{"compound": "MgI2 (magnesium diiodide)", "space_group": "P3m1, #156", "system": "freestanding sheet, 2-layer", "method": "HSE06+D3", "calculated minimum direct energy gap [eV]": 4.951, "hole effective mass (harmonic mean over directions) [m_e]": 0.665}
{"compound": "RuIrO4", "space_group": "Cmmm, #65", "method": "r2SCAN", "lattice parameter along the a axis [Å]": 6.350, "b [Å]": 6.360, "lattice constant c [Å]": 3.148, "volumetric mass density [g/cm³]": 9.335, "avg. NN distance rNN [Å]": 1.953, "minimum atomic pair distance r_min [Å]": 1.940}
{"compound": "B2 TiCo", "space_group": "Pm-3m, #221", "system": "bismuth incorporated on the cobalt sublattice, 1 in every 16 substituted", "method": "AM05", "remark": "doubtful: it includes the strain energy of another functional's geometry", "energy of substitution [eV]": 2.39}
{"compound": "Ba2Ir2BGe2", "space_group": "C2/m, #12", "system": "neutral antisite germanium on the boron sublattice, 28-atom supercell, elemental reference states", "method": "PBEsol", "formation energy E_f [eV]": 0.57}
{"compound": "Ti3Sn2N5", "space_group": "C2/m, #12", "system": "(1 0 0)-oriented surface, 15.0 Å thin film", "method": "PBEsol", "electronic density of states near the Fermi level (within about 0.2 eV) [states/eV per atom]": 0.230}
{"compound": "Ca2AgAl7", "space_group": "P4mm, #99", "system": "neutral antisite calcium on the aluminum sublattice (site 1 of 5), 40-site supercell", "method": "r2SCAN", "electronic density of states near the Fermi level (within about 0.4 eV) [states/eV per atom]": 0.279}
{"compound": "YRh2Zn2", "space_group": "P4/mbm, #127", "system": "(1 0 1)-oriented surface, 11.2 Å thin film", "method": "r2SCAN", "electronic density of states near the Fermi level (within about 0.2 eV) [states/eV per atom]": 0.377}
{"compound": "Mg5Rh4Ga2", "space_group": "P-1, #2", "method": "r2SCAN+D3(BJ)-ATM+SOC", "remark": "doubtful: it includes the strain energy of another functional's geometry", "formation energy per atom [eV/atom]": -0.54}